HSE06 run on CaC2O4·3H2O (P-1) finished: calculated least direct gap = 5.47 eV, calculated band gap with spin-orbit coupling = 5.44 eV
HSE06 run on La1 O6 Ti1 U1 (P-31c) finished: calculated least direct gap = 3.34 eV